First-principles data

* Y$_2$GeSiO$_7$ in Cm, #8, +0.75% uniaxial strain along [001]: PBE (remark: doubtful) hole mass (harmonic mean over directions) 3.284 m_e
* Na$_2$SnMoO$_6$ in R-3, #148: GW (G0W0@PBE) calculated smallest direct gap 3.841 eV
* HfB12 in Fm-3m: PBE (remark: doubtful: it includes the strain energy of another functional's geometry) formation energy -0.19 eV per atom
* WMoTe$_4$ in P2$_1$/m, #11: PBE+D3(BJ) density of states within about 0.4 eV of the Fermi level 0.332 states/eV per atom
* In$_3$PSb$_2$ in P3m1, #156: PBEsol volume 31.4 Å³ per atom
* GeSn$_2$O$_3$ in P2$_1$/m, #11: PBE formation energy -1.19 eV per atom
* MgCdGe$_2$O$_6$ in R3, #146: LDA volume 10.3 Å³ per atom
* AuBiTe$_4$ in P2/m, #10: SevenNet-l3i5 (machine-learned potential) formation energy -0.14 eV per atom
* ScTaPd2Ge2 in R3m: PET-OMat-S (machine-learned potential) elastic constant C44 36.21 GPa
* W in Fm-3m: rSCAN density of states within about 0.2 eV of the Fermi level 1.248 states/eV per atom
* CrNiSe$_2$ in P-3m1, #164, at 2.5 GPa: PBEsol density of states within about 0.2 eV of the Fermi level 0.615 states/eV per atom, mean Fermi velocity 3.376 10⁵ m/s, spin polarisation near the Fermi level 52.81 %, largest spin moment on one atom 2.660 μB
* delta-AuSn in P6$_3$/mmc, #194, +2% uniaxial strain along [11-20]: r²SCAN lattice constant c 5.598 Å, density 11.35 g/cm³, mean distance to the nearest neighbour 2.838 Å, shortest distance from Au to its first shell of neighbours 2.799 Å, longest distance from Au to its first shell of neighbours 2.887 Å, mean transverse strain -0.875 %; vs measured: unstrained AuSn (NiAs type, P63/mmc): a = 4.32, c = 5.52 Å; unstrained AuSn (δ, NiAs type, P63/mmc): density = 11.74 g/cm³